DFT results

Compound; Symmetry; System; Functional; Remark; Result
Ti2BAs; Cmcm; on the lattice of Zr2BAs; SCAN+rVV10; -; near-Fermi-level density of states (DOS, window half-width ≈ 0.2 eV) 0.503 states/eV per atom
FeMn; Pm-3m; -; LDA; -; "near-Fermi-level density of states (DOS, window half-width ≈ 0.2 eV) 1.308 states/eV per atom; mean Fermi velocity ⟨vF⟩ 2.885 10⁵ m/s; spin polarisation near the Fermi level 48.35 %"
LuNiSi; I4₁md; -; OFR2; -; near-Fermi-level density of states (DOS, window half-width ≈ 0.2 eV) 0.621 states/eV per atom
HfAuAg₄; F-43m; lattice fixed to that of HfAuCu₄; PBEsol; -; near-Fermi-level density of states (DOS, window half-width ≈ 0.2 eV) 0.555 states/eV per atom
face-centered cubic Pt; -; -; HSE06; -; "near-Fermi-level density of states (DOS, window half-width ≈ 0.2 eV) 1.428 states/eV per atom; mean Fermi velocity ⟨vF⟩ 5.078 10⁵ m/s"
Ca₂Au₄AgSn₃; P-4m2; lattice fixed to that of Sr₂Au₄AgSn₃; PBEsol; -; near-Fermi-level density of states (DOS, window half-width ≈ 0.2 eV) 0.366 states/eV per atom
Ru₂Co₃Ga; Cmmm; lattice fixed to that of Fe₂Co₃Ga; r2SCAN; -; "near-Fermi-level density of states (DOS, window half-width ≈ 0.2 eV) 0.804 states/eV per atom; spin polarisation near the Fermi level -9.08 %; largest atomic spin magnetic moment 1.428 Bohr magnetons"
Ag₃In₄Sn; P4mm; -; PBEsol; doubtful; near-Fermi-level density of states (DOS, window half-width ≈ 0.2 eV) 0.340 states/eV per atom
CoAsS₃; C2/m; lattice fixed to that of CoPS₃; LDA; -; near-Fermi-level density of states (DOS, window half-width ≈ 0.2 eV) 0.132 states/eV per atom
VMoCo₈; P4/m; -; r2SCAN; doubtful; "near-Fermi-level density of states (DOS, window half-width ≈ 0.2 eV) 0.702 states/eV per atom; spin polarisation near the Fermi level -57.32 %; Hill shear modulus 103.6 GPa; Young's modulus (Voigt–Reuss–Hill average) 264.9 GPa; elastic tensor component C11 297.9 GPa; elastic tensor component C12 124.9 GPa"
Ru7Al3; C2/m; at 4 GPa; PBEsol; -; near-Fermi-level density of states (DOS, window half-width ≈ 0.2 eV) 0.761 states/eV per atom
TaV₈Mo; C2/m; -; MS-B86bl; -; near-Fermi-level density of states (DOS, window half-width ≈ 0.2 eV) 1.404 states/eV per atom
HfCuF₆; R-3m; lattice fixed to that of HfAgF₆; r2SCAN; -; "near-Fermi-level density of states (DOS, window half-width ≈ 0.2 eV) 0.523 states/eV per atom; spin polarisation near the Fermi level -100 %; largest atomic spin magnetic moment 0.814 Bohr magnetons"
PdFe₂B; Cmcm; -; PBEsol; -; "near-Fermi-level density of states (DOS, window half-width ≈ 0.2 eV) 0.684 states/eV per atom; spin polarisation near the Fermi level -25.68 %; largest atomic spin magnetic moment 2.123 Bohr magnetons"
Ag₆Cu; C2/m; applied [100]–[010] shear of +3.6%; PBEsol; doubtful; near-Fermi-level density of states (DOS, window half-width ≈ 0.2 eV) 0.248 states/eV per atom
SrAuAs; P-6m2; at p = 0.5 GPa; r2SCAN; -; near-Fermi-level density of states (DOS, window half-width ≈ 0.2 eV) 0.055 states/eV per atom